Computed values

compound	space group	system	theory	remark	transverse orbital magnetoresistance Δρ/ρ (averaged over three axes, with field times mean free path at 100 T nm) [%]	transverse orbital magnetoresistance Δρ/ρ (averaged over three axes, with field times mean free path at 1000 T nm) [%]	longitudinal orbital magnetoresistance Δρ/ρ (averaged over three axes, with field times mean free path at 100 T nm) [%]	longitudinal orbital magnetoresistance Δρ/ρ (averaged over three axes, with field times mean free path at 1000 T nm) [%]
tetragonal In8 Ir1 La2	#123	DFT-r2SCAN optimised crystal structure	PBEsol + Boltzmann transport with a constant mean free path	not checked against measurements	4.0	79	1.8	24